crystal  space group  system  theory  remark  highest zone-center phonon frequency [cm-1]
CoPtSi₄  P4/mmm  -  PET-OMat-S (machine-learned potential)  without LO-TO splitting  388
BiLa₂SbY  Pmc2₁  -  PET-MAD-S 1.6 (machine-learned potential)  without LO-TO splitting  132
C₆H₈I₂N₂Ni  P2/c  -  rVV10  without LO-TO splitting  3226
Co₃Pt₂Si₅  P4/mmm  -  DFT (PBEsol)  without LO-TO splitting  406
Ge8Bi2AsP3  Pm  -  MACE-MPA-0 (machine-learned potential)  without LO-TO splitting  204
Pb₂SSe₃Sn₂  P4mm  -  PET-OMAD-S (machine-learned potential)  without LO-TO splitting  162
Al₁₂NiPt  P1̄  -  DFT (PBEsol)  without LO-TO splitting  362
AlAs₂Ga  P4̄m2  shear strain of +5.4% between the [100] and [001] directions  r2SCAN meta-GGA  without LO-TO splitting  394
CdBr₂ (cadmium(II) bromide)  -  nanosheet  DFT (PBEsol)  without LO-TO splitting  180
Co₅Fe₇NiPd  P4mm  -  PET-OMat-S (machine-learned potential)  without LO-TO splitting  267
AlAsIn₆P₂Sb₄  Cm  -  PET-MAD-S 1.6 (machine-learned potential)  without LO-TO splitting  376
Hf₂N₃Y  I4/mmm  -  PET-OMAD-S (machine-learned potential)  without LO-TO splitting  551
CoNiAg2  P-6m2  -  SevenNet-l3i5 (machine-learned potential)  without LO-TO splitting  235
WMo4Ni  P3m1  -  EAM (force field)  without LO-TO splitting  216
Br₃HSi  P6₃  2 GPa  r²SCAN+D3(BJ)  without LO-TO splitting  2356
Mg₃Nb₂O₈  C2/m  -  MACE-MPA-0+D3(BJ) (machine-learned potential)  without LO-TO splitting  806
N₄Sc₃Sn₂  R3̄m  -  DFT (PBEsol)  without LO-TO splitting  687
Bi₂LuY  P4/mmm  -  DFT (PBEsol)  without LO-TO splitting  158
InY₂Zn₂  P4/mbm  -  DFT (PBEsol)  without LO-TO splitting  215
C₃Ge₄PbSi₆  Imm2  -  PET-OMAD-S (machine-learned potential)  without LO-TO splitting  884
Cd₃Hg₂S₃Te₂  R3m  -  DFT (PBEsol)  without LO-TO splitting  281
SrB₆ (strontium hexaboride)  Pm3̄m  ε_[110] = -1.5%, uniaxial  r2SCAN meta-GGA  without LO-TO splitting  1222
AlBGa₃Sb₅  R3m  -  DFT (PBEsol)  without LO-TO splitting  536
BiCsNa₂  Fm3̄m  -  MACE-MPA-0 (machine-learned potential)  without LO-TO splitting  108